Calculated properties

formula & symmetry & system & method & near-Fermi-level density of states (DOS, window half-width ≈ 0.2 eV) [states/eV per atom] & average Fermi velocity [10⁵ m/s] & strain-induced change in total energy [meV atom⁻¹] & tension-positive uniaxial stress [GPa] \\
\hline
Au2InBi & P4/mmm & -0.75% uniaxial strain along [100] & DFT (PBEsol) & 0.424 & 10.08 & 0.165 & -0.094 \\